When an O atom (bonded to 2 Si at 1.61 to 1.62 Å with an angle of 130°; 4.6 Å from the defect's centre; 1.6 Å into the amorphous SiO2 from the interface) at an O vacancy (charge 0; 0.2 Å into the amorphous SiO2 from the interface) in a stack of SiO2/Si3N4 interface is calculated with PBEsol ΔSCF on HSE06 geometries (remark: atoms' shifts narrowly missed their lab check; one small model of the interface), the core-level O 1s binding-energy shift (relative to the same atom without the defect) is -0.07 eV, the initial-state part of the O 1s shift (relative to the same atom without the defect) is -0.09 eV and the final-state (screening) part of the O 1s shift (relative to the same atom without the defect) is 0.02 eV.
When an O atom (in C4H10AlO; bonded to C and Al; accepting an H bond from O) of the adsorbed product of the step O-H* + AlMe2(OiPr) → O-AlMe(OiPr)* + CH4 on amorphous Ta2O5 with 4.7 OH per nm² (coverage 0.79 per nm²) is calculated with r2SCAN ΔSCF on r2SCAN+rVV10 geometries (remark: not checked against measurements; one small patch, and a learned potential made the glass; the surface is metastable, as it has a lower form; the product may have lower forms), the core-level O 1s binding-energy shift (relative to O bonded to C and Al in gaseous AlMe2(OiPr)) is -1.13 eV, the initial-state part of the O 1s shift (relative to O bonded to C and Al in gaseous AlMe2(OiPr)) is -0.14 eV and the final-state (screening) part of the O 1s shift (relative to O bonded to C and Al in gaseous AlMe2(OiPr)) is -0.99 eV.
When an O atom (in CO; bonded to C, and to 3 Ti of the surface) of the adsorbed product of the step CoCp(CO)2 → Co(C5H5)(CO)* + CO* on bare Ti(0001) slab (θ = 0.84 nm⁻²) is calculated with r2SCAN ΔSCF on r2SCAN+rVV10 geometries (remark: not checked against measurements; the product may have lower forms), the core-level O 1s binding-energy shift (relative to O bonded to C in gaseous CoCp(CO)2, after adding the adsorbate-free surface's work function) is -2.08 eV, the initial-state part of the O 1s shift (relative to O bonded to C in gaseous CoCp(CO)2, after adding the adsorbate-free surface's work function) is 0.94 eV and the final-state (screening) part of the O 1s shift (relative to O bonded to C in gaseous CoCp(CO)2, after adding the adsorbate-free surface's work function) is -3.02 eV.
When an O atom (neighbours Zn at 1.99 Å (which has 4 O), Zn at 1.99 Å (3 O), Zn at 2.01 Å (4 O), In at 2.29 Å (6 O); 2.37 Å from the defect) at an O vacancy holding two H (charge 0; as two H on metals; the missing O was bonded to 4 Zn; nearest metals Zn at 1.9 Å, Zn at 1.9 Å, Zn at 1.9 Å, Zn at 2.2 Å and Ga at 3.5 Å) in amorphous 5:1:6 indium-gallium-zinc oxide is calculated with LAK ΔSCF on r2SCAN geometries (remark: not checked against measurements; a learned potential made the glass), the core-level O 1s binding-energy shift (relative to its element's mean in the defect-free film) is 0.43 eV.
We ran LAK ΔSCF on r2SCAN geometries on an O atom (neighbours Ga at 1.87 Å (which has 4 O), In at 2.19 Å (6 O), In at 2.33 Å (6 O), In at 2.46 Å (7 O)) in amorphous In-Ga oxide (In:Ga = 3:1) (defect-free, quenched sample 7) (remark: not checked against measurements; a learned potential made the glass) and found that its core-level O 1s binding-energy shift (relative to its element's mean in the defect-free film) is 0.02 eV.
When an O atom (of a hydroxyl; neighbours In at 2.21 Å (which has 6 O), In at 2.22 Å (6 O), Ga at 2.23 Å (5 O); H at 0.965 Å; 0.96 Å from the defect) at interstitial H (charge +1; as a hydroxyl; nearest metals Ga at 2.6 Å, In at 2.7 Å, In at 2.7 Å, Ga at 3.0 Å and Zn at 3.4 Å) in amorphous-phase InGaZnO4 is calculated with LAK ΔSCF on r2SCAN geometries (remark: a learned potential made the glass; includes a lasting rearrangement of the glass; without the cell's charged background, about 0.2 eV higher per unit of positive charge), the core-level O 1s binding-energy shift (relative to its element's mean in the defect-free film) is 1.22 eV.
We ran r2SCAN ΔSCF on r2SCAN+rVV10 geometries on an O atom (in ClMoO2; bonded to Mo, and to Zr of the surface; O-Mo 1.78 Å, O-surface Zr 2.14 Å) of reacted MoO2Cl2 (split into ClMoO2 (on O and Zr) and Cl (on Zr)) on bare monoclinic ZrO2(001) (coverage 0.93 per nm²) (remark: not checked against measurements; the surface is metastable, as it has a lower form; other products may be lower) and found that its core-level O 1s binding-energy shift (relative to O bonded to Mo in gaseous MoO2Cl2) is -1.66 eV, its initial-state part of the O 1s shift (relative to O bonded to Mo in gaseous MoO2Cl2) is -0.16 eV and its final-state (screening) part of the O 1s shift (relative to O bonded to Mo in gaseous MoO2Cl2) is -1.50 eV.
We ran r2SCAN ΔSCF on a silver substitutional on hafnium in HZO (Pc) (polar orthorhombic phase, Hf and Zr in alternate (001) planes, charge -1, atom: O with 1 Ag at 2.02 Å, 1 Hf at 2.14 Å and 1 Zr at 2.17 Å, 2.0 Å from the defect) (remark: such values missed their lab check) and found that its core-level O 1s binding-energy shift (relative to the same site in the perfect crystal) is -0.31 eV, its core-level O 1s binding-energy shift (relative to the mean over O's sites in the perfect crystal) is -0.53 eV, its initial-state part of the O 1s shift (relative to the same site in the perfect crystal) is 0.48 eV and its final-state (screening) part of the O 1s shift (relative to the same site in the perfect crystal) is -0.79 eV.